{"compound": "Hf2CN", "space_group": "P2/m", "method": "SevenNet-l3i5 (machine-learned potential)", "formation energy [eV per atom]": -1.5}
{"compound": "Ti2ZrMoS8", "space_group": "C2/m, no. 12", "method": "DFT (PBEsol)", "D_calc [g cm⁻³]": 3.941, "avg. NN distance r_NN [Å]": 2.420, "lattice constant a [Å]": 11.47, "b lattice parameter [Å]": 6.836, "c-axis length [Å]": 6.873, "∠(a, c) of the conventional cell [deg]": 122.5}
{"compound": "ordered CdSn0.5Ge0.5O3", "space_group": "R3, no. 146", "system": "P = 16 GPa", "method": "PET-OMAD-S (machine-learned potential)", "mean atomic volume [Å³/atom]": 11}
{"compound": "Pb2BiTaO6", "space_group": "Amm2, no. 38", "system": "-1.5% (100) biaxial strain", "method": "PET-OMat-S (machine-learned potential)", "E_strain [meV atom⁻¹]": 1.615, "average in-plane stress (tensile positive) [GPa]": -0.987}
{"compound": "GeZrO3", "space_group": "I4/m", "system": "at 0.5 GPa", "method": "DFT-LDA", "electron effective mass [m₀]": 0.43}
{"compound": "ordered VHfS3.5Se0.5", "space_group": "P3m1, no. 156", "method": "PET-OMat-S (machine-learned potential)", "remark": "doubtful: it includes the strain energy of another functional's geometry", "formation energy [eV per atom]": -1.1}
{"compound": "LaYH6O6", "space_group": "P-6, no. 174", "system": "+2.4% (0001) biaxial strain", "method": "DFT (PBEsol)", "orientationally averaged effective hole mass (harmonic average) [m₀]": 1.017, "E_strain [meV atom⁻¹]": 3.361, "average in-plane stress (tensile positive) [GPa]": 2.445}
{"compound": "SnGeO4", "space_group": "Pnc2", "system": "+3% biaxial strain in the (001) plane, other dimensions held", "method": "DFT (PBEsol)", "E_strain [meV atom⁻¹]": 26.74, "average in-plane stress (tensile positive) [GPa]": 13.00}